Calculated properties

## CoMnSe<sub>3</sub> [C2/m]
r²SCAN+rVV10 results
E<sub>form</sub>: -0.52 eV per atom

## NiPd [P-6m2]
DFT (r2SCAN) results
E<sub>form</sub>: 0.11 eV per atom

## ordered Hg<sub>0.5</sub>Zn<sub>0.5</sub>Se [R3m]
r²SCAN+rVV10 results
E<sub>form</sub>: -0.50 eV per atom

## Mn<sub>2</sub>CoGe [Imm2]
DFT (r2SCAN) results
E<sub>form</sub>: -0.14 eV per atom